First-principles data

At the CCSD(T)//ωB97X-D3(BJ) level, the gas-phase electron-impact dissociative ionization SO2Cl + e⁻ → Cl⁺ + SO2 + 2e⁻ (remark: not checked against measurements) shows a 0 K thermochemical threshold energy of 13.23 eV. At the DFT-r2SCAN level, Co_Si in zinc-blende GeSi (F-43m) (an ordered alloy, net spin 2 μB at charge -1 and 3 μB at charge -2) shows a mass-weighted displacement ΔQ between charge states -1 and -2 of 1.78 amu^½ Å and a maximum ionic displacement between the -1 and -2 charge states of 0.07 Å. According to r2SCAN+rVV10//rev-vdW-DF2, adsorbed Al(CH3)2F on Al/Ni-terminated NiAl(110) (remark: the same calculation in rev-vdW-DF2 missed its lab check) has an Ead (negative = bound) of -1.47 eV and a formation energy (reference phases: Al(s), CH4(g), HF(g), H2(g)) of -1.47 eV. At the DFT-r2SCAN level, an In atom (bonded to 5 O; 3.78 Å from the defect) at an O vacancy (charge 0; the missing O was bonded to 1 In, 1 Ga and 1 Zn; nearest metals In at 1.9 Å, Zn at 2.0 Å, Ga at 2.0 Å, Zn at 3.2 Å and Zn at 3.3 Å) in amorphous In-Ga-Zn oxide (In:Ga:Zn = 1:1:4) (remark: not checked against measurements; a learned potential made the glass; it may ionize in a larger cell; with the core hole its sign may differ) shows a ΔEB(In 1s, initial state) with respect to the pristine-film In average of 0.44 eV and an initial-state chemical shift of the In 1s XPS binding energy from the same atom's defect-free value of 0.27 eV. At the rev-vdW-DF2 level, cubic Al12W (Im-3) shows a ΔHf of -0.09 eV atom⁻¹. According to r2SCAN ΔSCF on r2SCAN+rVV10 geometries, an N atom (in C2H6N; bonded to 2 C, and to 2 Mo of the surface) of the adsorbed product of the step SiMe3(NMe2) → SiMe3* + NMe2* on bare Mo(110) (coverage 0.89 per nm²) (remark: not checked against measurements; the product may have lower forms) has a N 1s binding energy plus the adsorbate-free surface's work function, minus the 1s binding energy of N bonded to 2 C and one Si in gas-phase Me3SiNMe2 of -0.66 eV, a N 1s BE shift (initial-state only, adsorbate-free surface WF added, vs. N bound to 2 C and Si in TMSDMA gas) of 2.29 eV and a N 1s binding energy shift due to final-state screening (reference: nitrogen attached to 2 C and one Si in an isolated SiMe3(NMe2) molecule, after addition of the work function of the surface without adsorbate) of -2.95 eV. At the HISS + transition-state theory with r2SCAN prefactors level, amorphous indium gallium zinc oxide (In:Ga:Zn = 3:2:1 in atomic ratio) with interstitial hydrogen (mean over samples) (remark: a learned potential made the glass; the activation energy is too high, to judge by measurements) shows an activation energy Ea for diffusion of the defect with charge +1 between 100 and 400 °C of 1.30 eV. At the r2SCAN-D4//ωB97X-D3(BJ) level, AsH(NH2)⁺ formation from gas-phase AsH2(NH2) (e⁻ + AsH2(NH2) → AsH(NH2)⁺ + H + 2e⁻) (remark: not checked against measurements) shows a 0 K thermochemical threshold energy of 10.30 eV. At the ωB97X-D3(BJ) level, gaseous GeCl3(NCO) (name: trichloro(isocyanato)germane) shows a r(Ge-Cl) (center to ligand) of 2.114 Å, a r(Ge-N) of 1.801 Å, a ∠Cl–Ge–Cl of 110 deg, a smallest Cl–Ge–N valence angle of 109 deg and a largest ∠Cl–Ge–N of 110 deg. At the ωB97M-V without VV10//ωB97X-D3(BJ) level, gaseous SnMe3F (name: fluorotrimethyltin) (remark: not checked against measurements) shows a mean static electronic polarisability of 11.5 Å^3. At the DFT-HSE06 level, B_Si-Sn_Si in α-quartz O2Si (P3221) (charge 0, spin 1/2, about C1 symmetry, nucleus: Si with 4 O at 1.60 to 1.62 Å, 3.44 Å from the atom with the most spin) (remark: the isotropic part lacks core polarization) shows a smallest-magnitude principal value of the ²⁹Si hyperfine tensor of 0.46 MHz, a middle principal silicon-29 HFC value by magnitude of 1.28 MHz and a silicon-29 hyperfine interaction along the principal axis of strongest coupling of 1.40 MHz. At the DFT-HSE06 level, Zn_Si-Cu_i in diamond cubic Si (Fd-3m) (charge 0, spin 1/2, about Cs symmetry, nucleus: Zn with 4 Si at 2.27 to 2.55 Å and 1 Cu at 2.32 Å, part of the defect, 2.55 Å from the atom with the most spin) (remark: the isotropic part lacks core polarization) shows a smallest-magnitude principal value of the ⁶⁷Zn hyperfine tensor of 7.94 MHz, a middle ⁶⁷Zn A-tensor principal value (ordered by magnitude) of -13.0 MHz and a largest-magnitude principal value of the ⁶⁷Zn hyperfine tensor of -15.2 MHz. According to HSE06 on r2SCAN geometries, InGaZnO4 (R3m) with Si on 25% of the Ga sites (3.1×10²¹ cm⁻³) (crystal with Ga and Zn in separate layers, periodic array of neutral dopants, at the undoped r2SCAN lattice, no spin-orbit coupling) (remark: this method missed its lab check) has an optical effective mass of electrons m*_opt of 0.643 m_0 and a plasma energy Ep without background dielectric screening of 2.56 eV. According to rev-vdW-DF2, cod adsorbed on Al/Ir-terminated IrAl(110) (cod: 1,5-cyclooctadiene) has a ΔZPE of adsorption of 0.03 eV, a net Bader charge of the adsorbate of -0.40 e, a ΔΦ upon adsorption (1 adsorbate per 1.02 nm²) of -1.22 eV and a maximum harmonic vibrational wavenumber of the adsorbate of 2966 1/cm. At the r2SCAN+rVV10 level, a single W adatom on monolayer h-BN (remark: this method missed its lab check on metal adatoms) shows a ΔE_ads from the free atom (negative = exothermic) of -0.339 eV. According to DFT-r2SCAN, the bcc W(110) / C11b MoSi2(110) junction (listed from the bottom up, matched at 10:4 surface cells, strained by up to 0.6%, each crystal's close-packed rows turned from the last one's by 4°) (remark: this method missed its lab check; an idealized interface) has a work of adhesion between lower W and upper MoSi2 of 4.51 J/m^2. At the r2SCAN molecular dynamics level, the recoil ejection of NH from the surface of rearranged a-Si3N4 + F + NH system (kick along the outward normal to the group NH as a whole, which has 2 N-Si bonds to the surface and whose N lies 0.68 Å below the highest atom, 1.16 nm² cell at 0 K, one trajectory after a recoil of 8.585 eV) (remark: a learned potential made the glass) shows a backward pull on the NH unit 5.41 fs into the trajectory of 7.41 eV/Å, a backward pull on the NH unit 12.38 fs into the trajectory of 5.67 eV/Å, a backward pull on the NH unit 25.77 fs into the trajectory of 0.20 eV/Å, a backward pull on the NH unit 45.09 fs into the trajectory of 0.57 eV/Å, a backward pull on the NH unit 74.13 fs into the trajectory of 0.23 eV/Å and a backward pull on the NH unit 109.61 fs into the trajectory of 0.00 eV/Å. According to r2SCAN + dilute-defect thermodynamics, cubic RhSi (P213) (0.2 at.% excess Rh) (remark: this method missed its lab check on diffusion in compounds; a lower path may exist) has an Ea = E_f + Em for diffusion mediated by Si antisite-vacancy pairs at 300 °C, effective value of 10.91 eV and a Q_eff for diffusion via divacancies at 300 °C, E_f + Em of 3.42 eV. According to HSE06 on r2SCAN geometries, an O atom (bonded to 2 In and 1 Ga at 1.81 to 2.22 Å) in low-density a-InGaZnO4 (ρ = 4.75 g/cm³) (defect-free, quenched sample 8) (remark: such values missed their lab check; a learned potential made the glass; the sign means little, as η is near 1) has a C_Q(¹⁷O) of -5.56 MHz. At the PBEsol on r2SCAN geometries level, a single interstitial Pb atom in a-InGaZnO4 (Fermi level at mid-gap) (remark: not checked against measurements; a learned potential made the glass) shows a preferred charge state of 2 e. According to PBE0-D3(BJ) on r2SCAN+rVV10 geometries, the reaction Hf-O + CH3OH → Hf-OCH3 + H-O of one molecule with one Hf-O bond in amorphous HfO2 (at one 2.12 Å bond picked as typical, with the attacked Hf bonded to 6 O, and the leaving O to 4 Hf at angles of 89°, 102° and 137° to the bond) (remark: the same calculation in r2SCAN+rVV10 missed its lab check on reaction energies; a learned potential made the glass; other bonds change too; the search is unsure in glasses with a metal; the molecule falls apart with no barrier) has a product-state energy with the free molecule plus empty glass as the zero of energy (negative = more stable) of 3.28 eV. According to r2SCAN+rVV10, tetrakis(dimethylamido)hafnium adsorbed on a full inhibitor layer of 1,2,4-triazole (bound by triazole → C2H3N3*; 2.7 per nm²), less one molecule per cell, on clean W(110) surface (1.48 nm² cell) has a d_min(Hf_molecule–N_inhibitor) of 2.45 Å, a d_min(N_molecule–W_surface) of 2.26 Å, a precursor Hf height above the top non-hydrogen atom of the undisturbed layer of 1.4 Å and a Bader charge of the adsorbate of -0.03 e. At the r2SCAN-D4//ωB97X-D3(BJ) level, the gas-phase oxidative addition Ir(EtCp) + HI → IrH(EtCp)I (remark: the same calculation in ωB97M-V missed its lab check on transition metals' reaction enthalpies; strong spin-orbit coupling is left out) shows an enthalpy change of the reaction at 298 K of -388.3 kJ/mol. At the rev-vdW-DF2 level, CO2(ads) on C-precovered Ir(111) with an C areal density of 3.9 × 10^14 cm⁻² (1.03 nm² cell) (remark: the search may have missed a lower arrangement of the layer) shows an O-C bond length of the adsorbed species of 1.17 Å.